Calculated properties

Formula	Space group	Functional	Remark	Ballistic conductance per unit area across the (001) plane [×10¹⁵ S/m²]	Ballistic conductance per unit area across the (100) plane [×10¹⁵ S/m²]	Ballistic conductance per unit area across the (010) plane [×10¹⁵ S/m²]	Ballistic conductance per unit area across the (110) plane [×10¹⁵ S/m²]	Ballistic conductance per unit area across the (101) plane [×10¹⁵ S/m²]	Ballistic conductance per unit area across the (011) plane [×10¹⁵ S/m²]
Ca2 Mg1 Pt2	Immm	RPBE	not checked against measurements	0.374	0.495	0.541	0.524	0.499	0.512